Simulation summary

- MgGePAs [I212121]: DFT-HSE06 calculated smallest direct gap 1.964 eV
- Ir2Ni intermetallic [Immm]: DFT-r2SCAN density of electronic states g(E) within roughly 0.2 eV on either side of the Fermi level 1.051 states/eV per atom, mean magnitude of the group velocity on the Fermi surface 3.849 10⁵ m/s, intraband plasma frequency ω_p (isotropic average) 6.288 eV, (ρλ)_avg over directions 6.110 10⁻¹⁶ Ω m²
- scandium indium gallium sulfide Sc2InGaS6 [Pm]: PET-OMat-S+D3(BJ) (machine-learned potential) highest zone-center phonon frequency of the computed cell 382.2 cm⁻¹, alloy formation enthalpy from the P21/m parent compounds ScInS3 and ScGaS3 8.941 meV atom⁻¹
- In5P2As3 [I-4m2]: PET-OMAD-S (machine-learned potential) VRH shear modulus G 26.85 GPa, Hill-averaged Young's modulus 69.60 GPa, elastic stiffness constant C11 99.62 GPa, elastic stiffness constant C12 25.56 GPa, elastic stiffness constant C13 45.63 GPa, elastic stiffness constant C33 79.49 GPa
- Ba3SrSSe3 [Pmmm]: r2SCAN+D3(BJ)-ATM (remark: doubtful) conduction-band effective mass 0.42 m₀
- SnSiGe2 [Fmm2], +4.5% biaxial strain in the (010) plane: PET-OMat-S (machine-learned potential) volume 29 Å³ per atom
- La2Co2PbSi [P4mm]: PBEsol+SOC calculated E_g 0.0 eV
- InGa5As3Sb3 [P3m1], +2.4% biaxial strain in the (0001) plane: DFT-r2SCAN perpendicular strain ε_⊥ along the (0001) normal -1.179 %